formula	space group	method	result
Ca8Mg3Zn3	Amm2	MACE-MPA-0 (machine-learned potential)	highest Γ-point phonon frequency of the simulation cell 229.2 cm^-1; ΔH_mix relative to Ca4Mg3 (I4/mmm) and Ca4Zn3 (I4/mmm) -8.530 meV atom⁻¹
FeCo2Pd2Pt	Cm	SevenNet-l3i5 (machine-learned potential)	highest Γ-point phonon frequency of the simulation cell 291.7 cm^-1